Calculated properties

[OFR2] trigonal In3GaAl4N8 (P3m1), neutral V(Al) (site 2 of 4), 48-atom cell, chemical potentials of the pure elements (remark: doubtful: it includes the strain energy of another functional's geometry): formation energy E_f = 8.19 eV
[DFT (LDA)] orthorhombic Ba3Ti2PbO9 (Amm2), neutral Pb(i), 30-atom cell, chemical potentials of the pure elements (remark: doubtful: it includes the strain energy of another functional's geometry): formation energy E_f = 6.64 eV
[GW (G0W0@r²SCAN)] rhombohedral Ca3GeN3 (R-3), neutral V(Ca), supercell of 28 atoms: calculated widest gap in the density of states around EF = 1.018 eV, calculated HOMO-LUMO energy gap ΔEHL = 1.018 eV
[DFT-PBEsol] triclinic InGa3Al2As6 (P1), Sn(As) (site 6 of 6), 1 of 12 replaced: energy of substitution = 1.98 eV
[DFT-PBEsol] monoclinic Ti4CO5 (C2/m): DOS near EF (about ±0.2 eV) = 0.399 states/eV per atom, G_VRH = 87.77 GPa, VRH Young's modulus = 219.8 GPa, Poisson's ratio (Hill) = 0.252, speed of sound (longitudinal, polycrystalline) = 7.754 km/s, shear sound speed (polycrystalline) = 4.463 km/s
[r²SCAN+D3(BJ)] monoclinic ordered Hf0.75Ti0.25O2 (Pm), P(O) (site 4 of 8), 1 of 32 replaced (remark: doubtful: it includes the strain energy of another functional's geometry): energy of substitution = 7.58 eV
[PBEsol+D3(BJ)] monoclinic In3GaAl8As12 (Cm): hole effective mass (harmonic mean over directions) = 0.201 m_e
[vdW-DF-C09] CaWO4 (I41/a), (101) surface, 4.7 Å film: ionization potential = 6.97 eV
[DFT-PBEsol] ZrRhAs (P-62m), (10-10) surface, 11.5 Å film (remark: doubtful: the cell's symmetry or starting geometry may have kept it from a lower structure): DOS near EF (about ±0.2 eV) = 0.682 states/eV per atom
[DFT-PBEsol] cubic sodium hyperoxide (NaO2) (Pa-3), (001) face, 10.9 Å thin film (remark: doubtful: the cells may be in different spin or electronic states, so their differences needn't come from the stated change): surface energy = -0.06 J/m²
[SCAN+rVV10] rhombohedral Mg5Ta3N8 (R-3m), neutral V(N) (next to 3 Mg and 3 Ta), 32-atom cell, chemical potentials of the pure elements (remark: doubtful: it includes the strain energy of another functional's geometry): formation energy E_f = 4.01 eV
[PBEsol+DMFT] Y2Co2Ga (C2/m), Ge substituting for Ga, 1 in 6: long-time d-shell moment in the paramagnet (maximum over sites) = 0.336 Bohr magnetons, largest unscreened (instantaneous) d-shell local moment = 1.451 Bohr magnetons